First-principles data

[PBEsol] ordered AlP0.2As0.8 (space group I-4), (100) surface plane, film 17.8 angstroms in thickness: average nearest-neighbour interatomic distance = 2.419 Å, slab thickness between the outermost nuclei = 17.10 Å, shortest interatomic distance = 2.373 Å
[LDA] NbTi3N4 (space group R-3m), (11-20) surface plane, film 7.4 angstroms in thickness: vacuum work function = 3.58 eV